Compound	Space group	System	Theory	Remark	Result
Al1 N2 Sc1	P3m1, #156	-1.5% uniaxial strain along [11-20]	G0W0+BSE	-	binding energy of the lowest direct exciton 0.314 eV; energy of the lowest bright exciton 4.143 eV; refractive index at 589 nm with excitons 2.508
B5N4As	I-4	-	PBEsol	-	hole mass (harmonic mean over directions) 0.609 m_e; shear modulus (Hill average) 272.0 GPa; Young's modulus (Hill average) 622.7 GPa; elastic constant C11 622.0 GPa; elastic constant C12 103.2 GPa
Ba2 Cu3 O6 Sr1	C2/m, #12	+2.4% biaxial strain in the (100) plane	v2-sregTM	doubtful: the average over energy may be far from the value at the Fermi level itself, and can even change the other way	density of states within about 0.4 eV of the Fermi level 0.249 states/eV per atom
Ga4BAs5	R3m	+1% uniaxial strain along [11-20], other dimensions held	r2SCAN-L	doubtful: the gap is so narrow that the bands may be crossed or inverted	calculated band gap 0.08 eV
Rh1 Ru1 Sn1 Zn1	F4̄3m, #216	-	LDA	-	density of states within about 0.2 eV of the Fermi level 0.307 states/eV per atom; mean Fermi velocity 7.385 10⁵ m/s
Ca1 Se3 Sn2	P3̄m1, #164	-	PET-OMAD-S (machine-learned potential)	-	formation energy -0.95 eV per atom
Al3 Gd1 In1	I4mm, #107	-	SevenNet-l3i5 (machine-learned potential)	not the ground state; without LO-TO splitting	highest zone-center phonon frequency 353 cm⁻¹
Cu1 Pt2 Zr1	I4/mmm, #139	on the lattice of TiPt2Cu	HISS	-	density of states within about 0.2 eV of the Fermi level 0.279 states/eV per atom; mean Fermi velocity 7.488 10⁵ m/s